First-principles data

formula; system; theory; remark; energy relative to the wurtzite film [meV per formula unit]
GaN:Zn,Si (16.7 and 16.7 cat%, respectively), layered hexagonal structure with the layers fixed flat; epitaxially strained to the (0001) plane of the wurtzite phase at 0% biaxial strain, single Ga32Zn8Si8N48 SQS; DFT-LDA; not checked against measurements; 553.4
layered hexagonal (held flat) AlN with O on 6.25% of the anion sites and compensating vacancies on 2.08% of the cation sites; clamped to the wurtzite phase's (0001) plane at -3% biaxial strain, Al47N45O3 cell; GGA-PBEsol; not checked against measurements; 610.9